First-principles data

- neutral Mg atom interacting with a neutral Mo atom in vacuum, lowest state found, E_int/Vnn, with Vnn the nuclear repulsion energy: scalar-relativistic r2SCAN (remark: not checked against measurements) V(r)/[Z₁Z₂e²/(4πε₀r)] at a separation of 0.2 Å 0.259, V(r)/[Z₁Z₂e²/(4πε₀r)] at a separation of 0.25 Å 0.200, V(r)/[Z₁Z₂e²/(4πε₀r)] at a separation of 0.3 Å 0.156, V(r)/[Z₁Z₂e²/(4πε₀r)] at a separation of 0.35 Å 0.125, V(r)/[Z₁Z₂e²/(4πε₀r)] at a separation of 0.4 Å 0.103, V(r)/[Z₁Z₂e²/(4πε₀r)] at a separation of 0.45 Å 0.0850
- the reaction COH* → CO* + H* on Si-terminated NbSi2(10-12): r2SCAN+rVV10//rev-vdW-DF2 (remark: the same calculation in rev-vdW-DF2 missed its lab check) Ea from the adsorbed reactant 0.53 eV
- SiGe (F-43m), recoiling Si atom, bonded to 4 Ge, 144-atom cell at 0 K, kicked about 3° off [110], 38° from pointing at a bonded neighbour, on a line that passes 0.2 Å from the Si atom 3.9 Å ahead: r2SCAN molecular dynamics peak displacement of the struck atom (18.8 eV recoil) 5.53 Å, peak displacement of the struck atom (20.6 eV recoil) 7.39 Å
- amorphous multicomponent oxide with In, Ga and Zn cations in a mole ratio of 3:1:1, O atom (bonded to 3 In; 3.40 Å from the defect) at interstitial H (charge -1; as H on metal; nearest metals In at 1.8 Å, Ga at 1.8 Å, In at 3.1 Å, Ga at 3.1 Å and In at 3.4 Å): LAK on r2SCAN geometries (remark: such values missed their lab check; a learned potential made the glass; usually not the lowest form at this charge) NQCC C_Q for ¹⁷O 5.23 MHz
- alpha-quartz silica, H interstitial defect neighboring an As-on-Si substitution, charge -1, spin 1/2, about C1 symmetry, nucleus: As with 3 O at 1.87 to 1.98 Å, part of the defect and with the most spin: r2SCAN on HSE06 geometries (remark: this charge is never the stable one) quadrupole coupling constant e²qQ/h of ⁷⁵As -270 MHz, Voronoi spin population of the atom 0.667 electrons
- ruthenium aluminide (Pm3̄m), biaxial tension, εxx = εyy, σzz = 0, z ⊥ (110): r2SCAN meta-GGA (remark: run without spin, though a magnetic state lies lower at the highest stress; past the first instability in r2SCAN) ρv² of the softest acoustic branch as q → 0 (ε_biaxial = 8%) 48.8 GPa, ρv² of the softest acoustic branch as q → 0 (ε_biaxial = 10%) 24.6 GPa
- clean Cu(111), (cyclopentadienyl)tris(dimethylamido)hafnium adsorbed on a full inhibitor layer of benzenethiol (bound by PhSH → C6H5S* + ½ H2; 5.4 per nm²), less one molecule per cell,, supercell area of 1.48 nm²: r2SCAN+rVV10 min. d(H···H) between adsorbate and inhibitor 2.15 Å, height of the precursor's Hf relative to the undisturbed layer's topmost non-H atom 3.9 Å, total Bader charge of the adsorbed molecule 0.01 e
- the reaction CH2NH* → CH2* + NH* on W(110): r2SCAN+rVV10//rev-vdW-DF2 (remark: the same calculation in rev-vdW-DF2 missed its lab check) Ea from the adsorbed reactant 0.70 eV, transition-state energy referenced to the vapor-phase reactant -2.48 eV